{"compound": "cubic Co2LiSi", "space_group": "Fm-3m", "method": "LDA", "ΔEf [eV/atom]": -0.53}